Simulation summary

Bi3S4 (R-3m); DFT-LDA; mean density of states in a window of roughly ±0.2 eV centred on E_F 0.381 states/eV per atom
Heusler FeCo2Ge, -3% biaxial strain in the (110) plane; DFT-LDA (remark: doubtful: the average over energy may be far from the value at the Fermi level itself, and can even change the other way); mean density of states in a window of roughly ±0.2 eV centred on E_F 1.328 states/eV per atom
trigonal Ga3PAs2 (P-3m1); vdW-DF; mean density of states in a window of roughly ±0.2 eV centred on E_F 0.545 states/eV per atom
orthorhombic TaPd2 (Immm); LAK; mean density of states in a window of roughly ±0.2 eV centred on E_F 0.549 states/eV per atom; average Fermi velocity 5.440 10⁵ m/s
orthorhombic V2WRu3Si3 (Amm2); GGA-PBEsol (remark: doubtful: the average over energy may be far from the value at the Fermi level itself, and can even change the other way); mean density of states in a window of roughly ±0.2 eV centred on E_F 0.950 states/eV per atom
Co5Ni4 (I4/mmm); r²SCAN; mean density of states in a window of roughly ±0.2 eV centred on E_F 0.927 states/eV per atom; near-E_F spin polarization -71.06 %; largest local spin magnetic moment μ_spin 1.917 μ_B
tetragonal Sc5SiTe4 (I4/m); DFT-LDA; mean density of states in a window of roughly ±0.2 eV centred on E_F 0.628 states/eV per atom
hexagonal MoReTe4 (P-6m2); rev-vdW-DF2 (remark: doubtful: the average over energy may be far from the value at the Fermi level itself, and can even change the other way); mean density of states in a window of roughly ±0.2 eV centred on E_F 0.667 states/eV per atom
VMnFeGa (F-43m), +3.6% uniaxial strain along [111], other dimensions held; rVV10; mean density of states in a window of roughly ±0.2 eV centred on E_F 0.716 states/eV per atom; average Fermi velocity 1.788 10⁵ m/s; near-E_F spin polarization -87.41 %; largest local spin magnetic moment μ_spin 0.925 μ_B; magnetocrystalline anisotropy per atom (positive favours an easy axis over an easy plane) 0.006 meV atom⁻¹; magneto-crystalline anisotropy energy (MAE) per volume (positive values favour an easy axis) 0.074 MJ/m³
TiTaAl (P63/mmc); mBEEF; mean density of states in a window of roughly ±0.2 eV centred on E_F 0.390 states/eV per atom
EuMg2Ag4 (I4/mmm); WC; mean density of states in a window of roughly ±0.2 eV centred on E_F 0.706 states/eV per atom; near-E_F spin polarization 52.21 %; largest local spin magnetic moment μ_spin 6.677 μ_B
rhombohedral Zr4C2AsO (R-3m); r²SCAN; mean density of states in a window of roughly ±0.2 eV centred on E_F 0.355 states/eV per atom